Computed values

r²SCAN run on B2 AlIr, uniaxial ε_[001] = +1.5%, ε⊥ = 0 (remark: doubtful) finished: mean Fermi velocity = 4.197 10⁵ m/s
r²SCAN run on Mg4IrPtAl2 in P-6m2, at 4 GPa finished: lattice constant a = 4.283 Å, lattice constant c = 8.497 Å, density = 6.623 g/cm³, mean distance to the nearest neighbour = 2.637 Å, shortest distance from Al to its first shell of neighbours = 2.473 Å, longest distance from Al to its first shell of neighbours = 2.473 Å
r2SCAN+SOC run on Cs2NaVI6 in P-3m1 finished: largest spin moment on one atom = 2.069 μB, largest orbital moment on one atom, in size = 0.039 μB
PET-OMat-S (machine-learned potential) run on Co3Pu in R-3m finished: volume = 13.7 Å³/atom